| compound | space group | case | functional | remark | result |
|---|---|---|---|---|---|
| gaseous Sn(NEtMe) | - | name: (ethylmethylamido)tin | G0W0@ωB97X-D3(BJ)//ωB97X-D3(BJ) | not checked against measurements | binding energy of the occupied level numbered 1 from the HOMO, degenerate sets counted once 6.4 eV; binding energy of the occupied level numbered 2 from the HOMO, degenerate sets counted once 8.5 eV; binding energy of the occupied level numbered 3 from the HOMO, degenerate sets counted once 9.7 eV; binding energy of the occupied level numbered 4 from the HOMO, degenerate sets counted once 10.1 eV; binding energy of the occupied level numbered 5 from the HOMO, degenerate sets counted once 12.4 eV; binding energy of the occupied level numbered 6 from the HOMO, degenerate sets counted once 13.0 eV |
| zinc-blende ZnS | - | interstitial Li atom | r2SCAN meta-GGA | - | Bader charge of the Li atom in charge state +1 0.87 e |
| HfZrO4 | Pc | Si on Hf's site next to a vacancy of O, polar orthorhombic phase, Hf and Zr in alternate (001) planes, charge +1, spin 1/2, on the O site with 2 Hf and 2 Zr at a mean 2.19 Å, about C1 symmetry, nucleus: O with 2 Zr at 2.05 to 2.10 Å and 1 Hf at 2.14 Å, 5.09 Å from the atom with the most spin | HSE06 hybrid DFT | this charge is never the stable one | isotropic ¹⁷O hyperfine constant A_iso -8.72 MHz; ¹⁷O anisotropic hfi parameter (A∥ − a)/2 -1.98 MHz; CQ(¹⁷O) 1.79 MHz; asymmetry of the EFG tensor 0.31; integrated spin magnetization in the atom's Voronoi volume 0.013 electrons; Ns↑ − Ns↓ in the atom's PAW sphere 0.001 electrons |
| Re_Ta in a-Ir45Ta55 | - | avg. over sites | PBEsol on r²SCAN geometries | the same calculation in r2SCAN missed its lab check; a learned potential made the glass; only 2 sites gave a value; sites were chosen for an easy hop of the host's atom | difference in vacancy-mediated diffusion activation energy from Ta self-diffusion, taken as barrier difference less vacancy binding energy 1.39 eV |